Simulation summary

We ran r²SCAN+rVV10//rev-vdW-DF2 on CCCHCC(ads) → CCHCC(ads) + C(ads) on Ru(10-11) (remark: not checked against measurements) and found that its Δ<sub>r</sub>E for separately adsorbed species is -0.82 eV. When the reaction Si(OH)(OtBu)3 → Si(OH)(OtBu)2* + OtBu* (Si(OH)(OtBu)3 = tris(tert-butoxy)(hydroxy)silane) on clean Mo(110) (1.12 nm² cell) is calculated with rev-vdW-DF2//r²SCAN+rVV10 (remark: not checked against measurements), the adsorbed-product state energy with respect to the isolated reactants (with annealing of the surface) is -2.84 eV. When the surface dissociation step B2(ad) → 2 B(ad) on rhodium(111) is calculated with r²SCAN+rVV10//rev-vdW-DF2 (remark: not checked against measurements; the slab's lower magnetic state isn't used), the Δ<sub>r</sub>E for separately adsorbed species is -0.13 eV. When the reaction Ni(dmap)* → Ni(CH3N(CH3)CH2C(CH3)O)* + H* on Al/Ni-terminated NiAl(110) (dmap: 1-dimethylamino-2-propoxide) is calculated with RPBE//rev-vdW-DF2 (remark: this method puts whole depositions too far uphill), the Δ<sub>r</sub>E for separately adsorbed species is 0.80 eV. We ran RPBE//rev-vdW-DF2 on *SiCl<sub>2</sub>OCH(CH<sub>3</sub>)<sub>2</sub> → *CH<sub>3</sub>CH(CH<sub>3</sub>)O + *SiCl<sub>2</sub> on the Si-terminated (111) facet of C54-TiSi<sub>2</sub> (remark: not checked against measurements) and found that its Δ<sub>r</sub>E for separately adsorbed species is 0.47 eV. When the reaction O-[C4H12NSi]* + RuCp2 → O-Ru(C5H5)* + [C4H12NSi]C5H5 (RuCp2 = bis(cyclopentadienyl)ruthenium) at a full inhibitor layer of bis(dimethylamino)dimethylsilane (bound by SiMe2(NMe2)2 + H* → SiC4H12N* + C2H7N; 2.1 per nm²) on a-SiO<sub>2</sub> with a surface OH coverage of 4.1 per nm² (1.45 nm² cell) is calculated with ωB97M-V//r²SCAN+rVV10 (remark: not checked against measurements; one patch of a glass that a learned potential made; the slab has a lower form), the ΔE, separated reactants → adsorbed products is 3.08 eV and the net reaction energy with reactants and products at infinite separation is 3.74 eV. When the ligand dissociation step AlH<sub>2</sub>(acac)(ad) → AlH<sub>2</sub>(ad) + acac(ad) on the Al/Co-terminated (110) face of CoAl (acac: acetylacetonate) is calculated with r²SCAN+rVV10//rev-vdW-DF2 (remark: this method puts whole depositions too far uphill; the slab's lower magnetic state isn't used), the Δ<sub>r</sub>E for separately adsorbed species is 1.03 eV. When the reaction RuCp2 → C10H9Ru* + H* (by C-H scission, on the surface's metal atoms; RuCp2 = bis(cyclopentadienyl)ruthenium) on clean TiN(100) surface (1.16 nm² cell) is calculated with rev-vdW-DF2//r²SCAN+rVV10 (remark: not checked against measurements; a structure isn't fully relaxed), the ΔE, separated reactants → adsorbed products is 0.83 eV. When the reaction MoH2Cp2* + H* → MoHCp2* + H2* on Si-terminated tetragonal MoSi2(112) is calculated with optB88-vdW//rev-vdW-DF2 (remark: this method puts whole depositions too far uphill), the Δ<sub>r</sub>E for separately adsorbed species is 0.11 eV. When the reaction [C2H5O]* + Hf(NMe2)4 → NMe2* + [C2H5O]Hf(NMe2)3 (Hf(NMe2)4 = tetrakis(dimethylamido)hafnium) at a full inhibitor layer of ethanol (bound by EtOH + OH* → C2H5O* + H2O; 5.6 per nm²), less one molecule per cell, on model native oxide of Cu: Cu<sub>2</sub>O(100), bridging OH coverage 5.6 per nm² (1.43 nm² cell) is calculated with rev-vdW-DF2//r²SCAN+rVV10 (remark: not checked against measurements; other bonds change too), the net reaction energy with reactants and products at infinite separation is 0.57 eV. We ran optB88-vdW//rev-vdW-DF2 on the reaction BHCl2* → BCl2* + H* on W(110) (remark: not checked against measurements) and found that its Δ<sub>r</sub>E for separately adsorbed species is 0.13 eV. We ran ωB97M-V//r²SCAN+rVV10 on the reaction O-[C4H12NSi]* + Zr(NMe2)4 → O-Zr(NMe2)3* + [C4H12NSi]NMe2* (Zr(NMe2)4 = tetrakis(dimethylamido)zirconium) at a full inhibitor layer of bis(dimethylamino)dimethylsilane (bound by SiMe2(NMe2)2 + H* → SiC4H12N* + C2H7N; 2.3 per nm²), less one molecule per cell, on hydroxylated monoclinic ZrO2(-111), with 4.5 bridging OH per nm² (1.33 nm² cell) (remark: not checked against measurements; other bonds change too) and found that its ΔE, separated reactants → adsorbed products is 0.22 eV. When CH<sub>3</sub>C* → CH<sub>2</sub>C* + H* on Cu(111) is calculated with r²SCAN+rVV10//rev-vdW-DF2 (remark: not checked against measurements), the Δ<sub>r</sub>E for separately adsorbed species is 0.15 eV.